Computed values

Task: estimate the r2SCAN meta-GGA result for SrCa3Zn8 (P3m1).
Answer: shortest Zn–Zn distance 2.69 Å, NN Ca–Zn separation 3.13 Å and NN Sr–Zn separation 3.22 Å

Task: estimate the r²SCAN+rVV10 result for C₁₃H₁₄O₂S₂ (No. 2).
Answer: NN C–H separation 1.08 Å, NN C–O separation 1.23 Å, shortest C–C distance 1.37 Å and NN C–S separation 1.74 Å

Q: What does r2SCAN meta-GGA give for ZrIr₂Si (No. 63)?
A: The NN Ir–Si separation is 2.43 Å and the NN Zr–Si separation is 2.73 Å.

Q: What does r2SCAN meta-GGA give for Rh₃YAs (No. 107)?
A: The NN Rh–As separation is 2.31 Å and the NN Y–Rh separation is 2.96 Å.

Q: What does r²SCAN+U give for Cr₃GaMn₂O₈ (No. 166)?
A: The NN Ga–O separation is 1.99 Å, the NN Cr–O separation is 2.00 Å and the NN Mn–O separation is 2.04 Å.

Task: estimate the r2SCAN meta-GGA result for Ga₂PdY₂ (No. 12).
Answer: NN Pd–Ga separation 2.53 Å, shortest Ga–Ga distance 2.60 Å and NN Y–Ga separation 3.05 Å

Task: estimate the r2SCAN meta-GGA result for GaIr₆Cr₅ (No. 71).
Answer: NN Cr–Ir separation 2.56 Å and NN Ir–Ga separation 2.58 Å

Q: What does r2SCAN meta-GGA give for GaIrFe₂ (No. 216)?
A: The shortest Fe–Fe distance is 2.56 Å, the NN Fe–Ga separation is 2.56 Å and the NN Fe–Ir separation is 2.56 Å.

Task: estimate the r2SCAN meta-GGA result for LaBi2O4Br (P4/mmm).
Answer: NN Bi–O separation 2.25 Å, NN La–O separation 2.50 Å and NN Bi–Br separation 3.52 Å

Task: estimate the r2SCAN meta-GGA result for Ru₂CoLa₂ (No. 71).
Answer: NN Co–Ru separation 2.47 Å and NN La–Ru separation 3.05 Å

Q: What does r²SCAN+rVV10 give for Sn₂YTe₄ (No. 63)?
A: The NN Sn–Te separation is 3.03 Å and the NN Y–Te separation is 3.04 Å.

Task: estimate the r2SCAN meta-GGA result for YHTe (No. 187).
Answer: NN Y–H separation 2.31 Å and NN Y–Te separation 3.14 Å

Q: What does r²SCAN+rVV10 give for NpK₂GeSe₄ (No. 10)?
A: The NN Np–Se separation is 2.79 Å, the NN Ge–Se separation is 2.85 Å and the NN K–Se separation is 3.25 Å.

Task: estimate the r2SCAN meta-GGA result for Zn₄Co₂Ho₃ (No. 12).
Answer: NN Co–Zn separation 2.45 Å, shortest Zn–Zn distance 2.48 Å and NN Ho–Co separation 2.93 Å

Q: What does r²SCAN+rVV10 give for TcPb₃O₆ (No. 36)?
A: The NN Tc–O separation is 1.75 Å and the NN Pb–O separation is 2.26 Å.

Q: What does r2SCAN meta-GGA give for Y3Ir2 (P-3m1)?
A: The NN Y–Ir separation is 2.92 Å.